1. Cs4InCl5 in I4, tetragonal: r²SCAN+rVV10 zz component of the Cs electric-field-gradient tensor in its principal axis system -3.67 ×10²¹ V/m², quadrupole asymmetry parameter for cesium 0.80, modulus of the cesium nuclear quadrupole coupling e²Qq/h 0.304 MHz, highest Cs NQR frequency 0.061 MHz, zz component of the In electric-field-gradient tensor in its principal axis system -12.3 ×10²¹ V/m², quadrupole asymmetry parameter for indium 0.00
2. Ba2AgTl3 in Cm, monoclinic: r2SCAN meta-GGA zz component of the Ag electric-field-gradient tensor in its principal axis system 6.51 ×10²¹ V/m², quadrupole asymmetry parameter for silver 0.06
3. LaMnCoC2 in I-4m2, tetragonal: r2SCAN meta-GGA zz component of the La electric-field-gradient tensor in its principal axis system -17.4 ×10²¹ V/m², quadrupole asymmetry parameter for lanthanum 0.00, modulus of the lanthanum nuclear quadrupole coupling e²Qq/h 86.9 MHz, highest La NQR frequency 18.6 MHz, zz component of the Mn electric-field-gradient tensor in its principal axis system 5.05 ×10²¹ V/m², quadrupole asymmetry parameter for manganese 0.00
4. C6H8FeN8O2S2 in C2/c, monoclinic: r²SCAN+rVV10 zz component of the S electric-field-gradient tensor in its principal axis system 21.2 ×10²¹ V/m², quadrupole asymmetry parameter for sulfur 0.11, modulus of the sulfur nuclear quadrupole coupling e²Qq/h 35.6 MHz, highest S NQR frequency 17.8 MHz